DFT results

Compound, Case, Method, Remark, "Surface energy γ (mean of both faces, relative to the crystal and free HF and H2O at 0 K) [J/m²]", ΔE vs. bulk m-phase (P21/c) and free HF and H2O at 0 K [meV per cation], "Surface reaction energy for HF on the bare film, per O swapped for 2 F with H2O eliminated (negative if downhill) [eV]", Absolute electrostatic potential energy difference between the vacuum regions on either side of the slab [eV]
a free-standing (011) film of 8 cation layers cut from monoclinic (P21/c) HfO2, with 2 × (O replaced by 2 F) on each face per 37 Å² cell, LDA on r²SCAN+rVV10 geometries, not checked against measurements, -0.38, -109.4, -2.569, 0.00